First-principles data

- Ti<sub>4</sub>C<sub>2</sub>AsP (P-6m2, No. 187): DFT-PBEsol lowest optical phonon frequency at Γ (imaginary shown as negative) 134.6 cm^-1